{"compound": "BiScO3", "space_group": "R3c", "system": "on the lattice of BiGaO3", "method": "r2SCAN", "mean distance to the nearest neighbour [Å]": 2.062, "mean distance from the Sc site to its 6 nearest neighbours [Å]": 2.043}
{"compound": "Pd₅Ge", "space_group": "R32", "system": "using the Pd₅Sn cell parameters", "method": "r2SCAN", "mean distance to the nearest neighbour [Å]": 2.785, "mean distance from the Ge site to its 12 nearest neighbours [Å]": 2.804}